Computed values

SrLaRu2Ge2 (space group No. 99) / HISS / minimum optical phonon frequency ω_min at the Γ point (imaginary modes negative): 99.69 cm⁻¹
ordered K0.25Rb0.75LiTe (space group No. 25) / r2SCAN meta-GGA / ΔE vs. I4mm order: -0.269 meV per atom
TiFePtNi (space group No. 99) / r2SCAN meta-GGA / magnetic moment per atom: 0.72 μ_B/atom
Pb2MgSnS4 (space group No. 166) / PET-OMAD-S (machine-learned potential) / average volume per atom: 23.0 Å3/atom
Au2ClF3 (space group No. 2) / r2SCAN+D3(BJ) (remark: doubtful: it includes the strain energy of another functional's geometry) / formation energy from the elements: -0.81 eV atom⁻¹
Ba2CuAg3O4 (space group No. 12), ε_biax = +2.4% in the (001) plane / r2SCAN meta-GGA / E_strain: 5.919 meV per atom / direction-averaged in-plane stress σip (positive for tension): 2.345 GPa
Zr4S5Te3 (space group Pm) / r2SCAN+D3(BJ) / D(E) averaged from about 0.4 eV below to about 0.4 eV above EF: 0.150 states/eV per atom
ordered Sn2.5Si0.5C2 (space group No. 8), at 16 GPa / OFR2 / calculated bandgap: 0.00 eV
Ir2Ni (space group No. 63) / DFT-LDA / D(E) averaged from about 0.2 eV below to about 0.2 eV above EF: 1.182 states/eV per atom
ordered Cd2Ge0.5Si0.5O4 (space group No. 10) / GW (G0W0@PBE) / calculated minimum vertical band gap: 1.840 eV
YMnGe2 (space group No. 63) / MACE-MPA-0 (machine-learned potential) (remark: not the ground state) / minimum optical phonon frequency ω_min at the Γ point (imaginary modes negative): -73.64 cm⁻¹
LiSb3O4Cl2 (space group No. 38) / r2SCAN meta-GGA / bulk modulus K: 57 GPa